Mn3HgTe4 (Pm) | PBEsol (remark: not the ground state; without LO-TO splitting) | highest zone-center phonon: 193 cm⁻¹
Ca2Co3Zn (R-3m) | r2SCAN | density of states within about 0.2 eV of the Fermi level: 0.467 states/eV per atom | spin polarisation near the Fermi level: -24.50 % | largest spin moment on one atom: 1.607 μB
CaZrCo2 (P4/mmm) | PBEsol | volume: 16.8 Å³ per atom
AcAgOSe (P4/nmm), +0.5% (110) biaxial strain | WC | calculated band gap: 0.84 eV
VF2Cl2 (P2/c), at a pressure of 6 GPa | PBEsol+DMFT | largest lasting moment of a d shell in the paramagnet: 1.041 μB | largest instantaneous moment of a d shell: 1.592 μB
Cu2ZrCl6 (R3) | DD-r2SCANH | calculated smallest direct gap: 3.972 eV
FePd2Cu (P4/mmm), -0.75% uniaxial strain along [001] | PBEsol | calculated band gap: 0.00 eV
CsLiZnSe2 (I-4m2) | LDA | electron effective mass: 0.18 electron masses